The Nᵢ-Hᵢ complex in monoclinic hafnia (most favourable atomic arrangement for each defect charge) was studied in DFT-HSE06 (remark: the pair may not be bound; not checked against measurements), where its transition level above valence band (+3/+2) equals 1.85 eV, its pressure coefficient of the transition level's height above the valence band (+3/+2) equals -16 meV/GPa and its pressure coefficient of the transition level's depth below the conduction band (+3/+2) equals 16 meV/GPa.

Ru_{Si} in sinoite (disilicon dinitride oxide) was studied in G0W0@r2SCAN + r2SCAN relaxation energies (remark: less sure for a partly filled d or f shell; the host's gap may be too narrow; not converged with the cell's size; not checked against measurements), where its transition level above valence band (+1/0) equals 2.31 eV and its transition level above valence band (0/-1) equals 4.13 eV.

free-standing GaSe monolayer with an Ga adatom was studied in r2SCAN+rVV10 (remark: such values missed their lab check), where its transition level above valence band (+1/0) equals 1.89 eV, its transition level below conduction band (+1/0) equals 0.70 eV, its transition level relative to the vacuum level (+1/0) equals -4.19 eV, its transition level above valence band (0/-1) equals 2.05 eV, its transition level below conduction band (0/-1) equals 0.54 eV and its transition level relative to the vacuum level (0/-1) equals -4.03 eV.

Bi on Se's site in free-standing monolayer 2H-WSe2 was studied in r2SCAN+rVV10 with spin–orbit coupling (remark: such values missed their lab check), where its transition level above valence band (+1/0) equals -0.25 eV, its transition level below conduction band (+1/0) equals 1.66 eV, its transition level relative to the vacuum level (+1/0) equals -5.34 eV, its transition level above valence band (0/-1) equals 0.53 eV, its transition level below conduction band (0/-1) equals 0.88 eV and its transition level relative to the vacuum level (0/-1) equals -4.56 eV.

Indium-site vanadium in bixbyite indium(III) oxide [Ia3̄] (indium site having 6 oxygen neighbours, mean distance 2.19 Å, excess of spin-up over spin-down worth 0 μB at charge +2 and 1 μB at charge +1) was studied in HISS (remark: this method missed its lab check), where its transition level above valence band (+2/+1) equals 1.57 eV and its transition level below conduction band (+2/+1) equals 1.98 eV.

Within DFT-HSE06, Mg on Hf's site in HfZrO4 [Cmmm] (remark: the host's gap may be too narrow) is found to have a transition level above valence band (+2/+1) of 0.46 eV, a transition level below conduction band (+2/+1) of 4.86 eV, a transition level above valence band (+1/-2) of 0.80 eV and a transition level below conduction band (+1/-2) of 4.52 eV.

P_{Si} in beta-silicon nitride [P6₃/m] (net magnetization 0 μB (q = +1), 1 μB (q = 0)) was studied in HISS (remark: one charge is never the lowest (negative U); this method missed its lab check), where its transition level above valence band (+1/0) equals 5.37 eV and its transition level below conduction band (+1/0) equals 1.26 eV.

Sb on Cd's site in wurtzite CdS [P63mc] was studied in r2SCAN+rVV10 with HSE06 band edges (remark: a charge may not be stable; an unsure finite-size correction), where its transition level above valence band (+3/+2) equals 0.09 eV and its transition level below conduction band (+3/+2) equals 2.14 eV.

Within DFT-r2SCAN, the Liᵢ-Zn_{Si} complex in diamond cubic silicon (most favourable atomic arrangement for each defect charge) is found to have a transition level above valence band (0/-1) of 0.10 eV, a pressure coefficient of the transition level's height above the valence band (0/-1) of -4 meV/GPa and a pressure coefficient of the transition level's depth below the conduction band (0/-1) of -14 meV/GPa.

Within DFT-HSE06, the Hᵢ-C_{B} complex in BN (boron nitride) [F4̄3m] (most favourable atomic arrangement for each defect charge) (remark: not checked against measurements) is found to have a transition level above valence band (+1/0) of 2.63 eV, a pressure coefficient of the transition level's height above the valence band (+1/0) of 4 meV/GPa and a pressure coefficient of the transition level's depth below the conduction band (+1/0) of 0 meV/GPa.

Within DFT-HSE06, Ca_{Ga} in wurtzite gallium nitride [P6₃mc] (most favourable atomic arrangement for each defect charge) (remark: not checked against measurements) is found to have a transition level above valence band (+1/0) of 0.05 eV, a pressure coefficient of the transition level's height above the valence band (+1/0) of -6 meV/GPa and a pressure coefficient of the transition level's depth below the conduction band (+1/0) of 44 meV/GPa.

Within r2SCAN+rVV10, Cl_Bi in free-standing monolayer BiOCl (remark: such values missed their lab check) is found to have a transition level above valence band (+2/0) of 0.19 eV, a transition level below conduction band (+2/0) of 3.00 eV and a transition level relative to the vacuum level (+2/0) of -7.52 eV.

Within rev-vdW-DF2, Cl_Se in free-standing monolayer 1T-SnSe₂ (remark: a shallow level, mostly set by the cell's size; depends on the cell's size; such values missed their lab check) is found to have a transition level above valence band (+1/0) of 0.39 eV, a transition level below conduction band (+1/0) of 0.33 eV and a transition level relative to the vacuum level (+1/0) of -5.79 eV.

germanium atom replacing sulfur in a free-standing 2H-WS₂ monolayer was studied in r2SCAN+rVV10 with spin–orbit coupling (remark: such values missed their lab check), where its transition level above valence band (+1/0) equals -0.28 eV, its transition level below conduction band (+1/0) equals 2.00 eV, its transition level relative to the vacuum level (+1/0) equals -6.01 eV, its transition level above valence band (0/-1) equals 0.92 eV, its transition level below conduction band (0/-1) equals 0.79 eV and its transition level relative to the vacuum level (0/-1) equals -4.80 eV.

Mn_{Ta} in B-tantala was studied in DFT-HSE06 (remark: less sure for a partly filled d or f shell; the host's gap is unsure; this method missed its lab check), where its transition level above valence band (-2/-3) equals 3.19 eV and its transition level below conduction band (-2/-3) equals 1.57 eV.

Se_{N} in w-aluminum nitride (most favourable atomic arrangement for each defect charge) was studied in DD-r2SCAN (remark: not checked against measurements), where its transition level above valence band (+1/0) equals 5.74 eV, its pressure coefficient of the transition level's height above the valence band (+1/0) equals 14 meV/GPa and its pressure coefficient of the transition level's depth below the conduction band (+1/0) equals 30 meV/GPa.

W_{Te} in α-tellurium dioxide was studied in DD-RSH-CAM (remark: spin-orbit coupling matters here, and is left out; less sure for a partly filled d or f shell; the host's gap may be too wide), where its transition level above valence band (+2/0) equals 2.30 eV and its transition level below conduction band (+2/0) equals 2.63 eV.

Within DD-RSH-CAM + a hydrogenic model with r2SCAN's band mass, O_{As} in zinc-blende indium arsenide (remark: spin-orbit coupling matters here, and is left out; this method missed its lab check) is found to have a transition level above valence band (+1/0) of 0.53 eV and a transition level below conduction band (+1/0) of 0.00 eV.

I_Se in free-standing monolayer InSe was studied in r2SCAN+rVV10 with spin–orbit coupling (remark: depends on the cell's size; such values missed their lab check), where its transition level above valence band (0/-1) equals 1.67 eV, its transition level below conduction band (0/-1) equals 0.37 eV and its transition level relative to the vacuum level (0/-1) equals -4.57 eV.

Hf_{Al} in Al₇BN₈ [Cm] (ordered alloy, Wyckoff position 4b, coordinated by 4 N at an average distance of 1.90 Å) was studied in DD-RSH-CAM (remark: spin-orbit coupling matters here, and is left out; less sure for a partly filled d or f shell; the carriers may be the host's own; a charge may not be stable; this method missed its lab check), where its transition level above valence band (-1/-3) equals 5.60 eV and its transition level below conduction band (-1/-3) equals 0.31 eV.

the Nb-on-Mo substitutional defect in suspended monolayer 2H-MoS₂ subjected to 2% equibiaxial tension was studied in r2SCAN+rVV10 (remark: such values missed their lab check), where its transition level above valence band (+1/0) equals -0.28 eV, its transition level below conduction band (+1/0) equals 1.57 eV, its transition level relative to the vacuum level (+1/0) equals -6.29 eV, its transition level above valence band (0/-1) equals 0.48 eV, its transition level below conduction band (0/-1) equals 0.81 eV and its transition level relative to the vacuum level (0/-1) equals -5.53 eV.

Ti_{La} in A-type lanthana was studied in DFT-HSE06 (remark: less sure for a partly filled d or f shell; r2SCAN misplaces the host's 4f levels; a charge may not be stable; the host's gap may be too narrow; this method missed its lab check), where its transition level above valence band (0/-1) equals 4.77 eV, its transition level below conduction band (0/-1) equals 0.51 eV, its transition level above valence band (-1/-2) equals 4.85 eV, its transition level below conduction band (-1/-2) equals 0.43 eV, its transition level above valence band (-2/-4) equals 5.17 eV and its transition level below conduction band (-2/-4) equals 0.11 eV.

Within r2SCAN+rVV10 with HSE06 band edges, Co_{Ge} in α-germanium telluride [R3m] (remark: spin-orbit coupling matters here, and is left out; less sure for a partly filled d or f shell; a charge may not be stable; this method missed its lab check) is found to have a transition level above valence band (-1/-3) of 0.61 eV and a transition level below conduction band (-1/-3) of 0.11 eV.

Sr on C's site in 3C-SiC [F-43m] was studied in r2SCAN with HSE06 band edges (remark: an unsure finite-size correction), where its transition level above valence band (+4/+3) equals 0.80 eV and its transition level below conduction band (+4/+3) equals 1.43 eV.